Computed values

[HISS] c-Si, Ni on a lattice site (Ni_Si), N↑ − N↓ equivalent to 1 μB at q = +1 and 0 μB at q = 0 (remark: the spin is unsure; a lower electronic state was found; such values missed their lab check): vertical emission energy if radiative (electron capture at charge +1) = 0.99 eV, vertical photoionization energy (electron release from charge 0) = 1.38 eV, vertical photoionization energy (hole release from charge +1) = 0.43 eV
[DD-r2SCAN] baddeleyite-type HfO₂, Re-for-Hf substitution (Re_Hf), total spin moment of 1 μB in the -2 charge state and 0 μB in the -3 charge state, with a metastable structure in the -2 charge state (remark: one charge is never the lowest (negative U); such values missed their lab check): vertical emission energy if radiative (electron capture at charge -2) = 0.29 eV, vertical photoionization energy (electron release from charge -3) = 2.11 eV
[HISS] wurtzite GaN, W interstitial (Wᵢ), N↑ − N↓ equivalent to 1 μB at q = +5 and 0 μB at q = +4 (remark: an unsure charge correction; such values missed their lab check): vertical emission energy if radiative (electron capture at charge +5) = 2.64 eV, vertical photoionization energy (hole release from charge +5) = 1.42 eV
[HISS] α-Al₂O₃, Rh interstitial (Rhᵢ), N↑ − N↓ equivalent to 2 μB at q = +1 and 1 μB at q = 0 (remark: such values missed their lab check): vertical emission energy if radiative (electron capture at charge +1) = 0.95 eV, vertical photoionization energy (electron release from charge 0) = 5.36 eV, vertical emission energy if radiative (hole capture at charge 0) = 4.08 eV, vertical photoionization energy (hole release from charge +1) = 8.49 eV
[DD-r2SCAN] α-quartz SiO₂, Cu-for-Si substitution (Cu_Si), N↑ − N↓ equivalent to 2 μB at q = -1 and 1 μB at q = -2 (remark: such values missed their lab check): vertical emission energy if radiative (electron capture at charge -1) = 3.55 eV, vertical photoionization energy (electron release from charge -2) = 5.99 eV, vertical emission energy if radiative (hole capture at charge -2) = 4.59 eV, vertical photoionization energy (hole release from charge -1) = 7.03 eV
[DFT-r2SCAN] monoclinic ZrO₂, Ru-for-Zr substitution (Ru_Zr), total spin moment of 1 μB in the -3 charge state and 0 μB in the -4 charge state, with a metastable structure in the -3 charge state (remark: one charge is never the lowest (negative U); a lower electronic state was found; the host also self-traps holes; such energies were too low in their lab check): vertical emission energy if radiative (hole capture at charge -4) = 2.26 eV
[DFT-r2SCAN] beta-Si₃N₄, As-for-N substitution (As_N), 3-fold Si-coordinated N site, mean distance 1.74 Å, total magnetic moment 1 μB for q = +1 and 0 μB for q = 0, metastable configuration for q = +1 (remark: one charge is never the lowest (negative U); such energies were too low in their lab check): vertical emission energy if radiative (electron capture at charge +1) = 3.31 eV, vertical photoionization energy (hole release from charge +1) = 1.68 eV
[DFT-r2SCAN] 4H-SiC, carbon divacancy (V_C–V_C), on a hexagonal C lattice site and a quasi-cubic C lattice site, respectively, total spin moment 0 μB in the +2 charge state and 1 μB in the +1 charge state (remark: such energies were too low in their lab check): vertical emission energy if radiative (electron capture at charge +2) = 1.22 eV, vertical photoionization energy (electron release from charge +1) = 2.24 eV, vertical emission energy if radiative (hole capture at charge +1) = 0.37 eV, vertical photoionization energy (hole release from charge +2) = 1.38 eV